Calculated properties

amorphous La2Si2O7, reaction La-O + CH3OH → La-OCH3 + H-O of one molecule with one La-O bond, at one 2.64 Å bond picked as typical, with the attacked La bonded to 8 O, and the leaving O to 1 Si and 3 La at angles of 94°, 98° and 113° to the bond, before the molecule comes
functional: r²SCAN+rVV10
remark: a learned potential made the glass
Bader charge on the attacked La atom: 2.22 e
Bader charge on the leaving O atom: -1.56 e